DFT results

| Formula | Method | Imaginary frequency of the transition state (absolute value) [1/cm] | Breaking C-H bond length in the transition state [Å] | Breaking Li-N bond length in the transition state [Å] | d(Li-H) of the forming bond in the transition state [Å] |
|---|---|---|---|---|---|
| the gas-phase reaction Li(NEt2) → LiH + EtN=CHMe | PBE0-D3(BJ) | 224 | 2.354 | 1.938 | 1.639 |